HSE06+D3(BJ) predicts that PtSnVSe6 (Cm) (spins alternating (110) planes) has a theoretical energy gap of 0.00 eV.
r2SCAN predicts that α-yttrium sulfide fluoride (P4/nmm) has a G_H of 61.01 GPa, an E_Hill of 155.3 GPa, a C11 of 192.4 GPa, a C12 of 76.62 GPa and a C13 of 77.92 GPa.
r2SCAN gives ordered Nb0.5Ta0.5 (Cmmm) (on the lattice of NbMo) an average distance from each atom to its closest neighbor of 2.766 Å and a mean distance d_avg of the 8 nearest atoms from the Ta site of 2.787 Å.
PET-OMAD-S (machine-learned potential) gives InZr3N (Pm-3m) a bulk modulus K of 133 GPa.
AM05 gives AlGa6Mg (P4/mmm) (at 7.5 GPa) a theoretical energy gap of 0.00 eV.
vdW-DF-C09 gives PbBa (P63/mmc) (remark: doubtful) an average DOS within approximately ±0.2 eV of the Fermi level of 1.320 states/eV per atom and an average Fermi velocity of 3.399 10⁵ m/s.
PBEsol gives AlCoCu2O4 (P-3m1) a m_h* (harmonic average over directions) of 3.617 m0.
TM gives Al3Pd4La (C2/m) (remark: doubtful: it includes the strain energy of another functional's geometry) a formation energy from the elements of -0.79 eV per atom.
r2SCAN gives AgCa2 (P-62m) an E − E(I4/mcm) of 0.5 meV atom⁻¹.
rSCAN predicts that MoReS2Te2 (P-6m2) has an average DOS within approximately ±0.2 eV of the Fermi level of 0.288 states/eV per atom.
r2SCAN gives HgGe2SnSe4 (Cmmm) (on the lattice of HgGe2SnS4) an average distance from each atom to its closest neighbor of 2.764 Å and a mean distance d_avg of the 6 nearest atoms from the Se site of 2.771 Å.
vdW-DF2 gives Pt3Sc2Ca (P4/mmm) (remark: doubtful: it includes the strain energy of another functional's geometry) a formation energy from the elements of -1.29 eV per atom.
PBEsol predicts that AlNi2Cr (Pm-3m) (remark: not the ground state) has an atomic volume of 11.7 Å³/atom.
HISS+SOC predicts that SnInCu (C2/m) (on the lattice of AuInSn) has a theoretical energy gap of 0.00 eV.
HSE06 predicts that Zn3HgMg3S7 (R3m) has a mass per unit volume of 3.758 g/cc, an average distance from each atom to its closest neighbor of 2.397 Å, a lattice parameter along the a axis of 3.952 Å, a c of 68.03 Å and a mean distance d_avg of the 4 nearest atoms from the Mg site of 2.431 Å.
DD-r2SCANH predicts that C14H14Cl2HgN2O (P-1) (at 3 GPa) has a theoretical energy gap of 3.98 eV.
LDA gives PtSrGe2 (R-3m) a theoretical energy gap of 0.00 eV.
LDA gives Fe2Sb3 (R-3c) an average DOS within approximately ±0.2 eV of the Fermi level of 0.895 states/eV per atom, a spin polarization near E_F of -7.71 % and a largest single-site spin moment (m_max) of 0.170 μ_B.
HSE06 gives ordered Nb0.25Ta0.75B (Pmm2) an average DOS within approximately ±0.2 eV of the Fermi level of 0.180 states/eV per atom.
SevenNet-l3i5 (machine-learned potential) gives B4P3Sb (Amm2) a formation energy from the elements of -0.18 eV per atom.
r2SCAN predicts that SnZrSe2S2 (P-4) has a lattice parameter along the a axis of 5.943 Å, a c of 10.65 Å, a mass per unit volume of 3.813 g/cc, an average distance from each atom to its closest neighbor of 2.466 Å, a minimum first-shell distance around S of 2.407 Å and a longest S–neighbour distance in the first coordination sphere of 2.423 Å.
r2SCAN predicts that AlFe4Co8Si3 (Pm-3m) has a net magnetic moment μ of 1.44 μB/atom.
PBEsol predicts that BiAg2SbO4 (C2) (remark: doubtful) has a mean clamped-ion dielectric constant of 6.262 and a polarization-averaged long-wavelength refractive index of 2.502.
N12 gives Cu2NaSbS4 (I-42m) an atomic volume of 21.3 Å³/atom.
BEEF-vdW gives Al2WTi2 (C2/m) an average DOS within approximately ±0.2 eV of the Fermi level of 0.728 states/eV per atom.
HSE06 predicts that ordered Ba0.5Sr0.5Cl2 (P4/mmm) (+2.4% biaxial strain in the (110) plane) has a theoretical energy gap of 6.20 eV.
SevenNet-0 (machine-learned potential) gives KCNTe (Pbcm) (remark: without LO-TO splitting) a highest optical phonon frequency at Γ of 1937 1/cm.
GFN1-xTB (tight binding) predicts that Pd8Ge (I4/mmm) (remark: doubtful: it relaxed to a cell whose proportions differ from the given one's by over 8%) has a minimum optical phonon frequency ω_min at the Γ point (imaginary modes negative) of 57.47 1/cm.
r2SCAN+D3(BJ)-ATM predicts that AlRu4Nb2Ti (R-3m) (+1% biaxial strain in the (0001) plane) has an average DOS within approximately ±0.2 eV of the Fermi level of 0.381 states/eV per atom, an E(ε) − E(0) of 3.760 meV atom⁻¹ and an avg. in-plane stress (+ = tension) of 4.064 GPa.
r2SCAN gives Al3VZr2 (R-3m) (no spin) an average DOS within approximately ±0.4 eV of the Fermi level of 0.823 states/eV per atom.
PBEsol predicts that Sc2GeO5 (C2/c) (+2% uniaxial strain along [010], other dimensions held) has a static dielectric constant κ of 12.5.
PBEsol+SOC gives CuAcTeO6 (P312) a largest single-site spin moment (m_max) of 0.882 μ_B and a magnitude of the largest atomic orbital magnetic moment of 0.081 μ_B.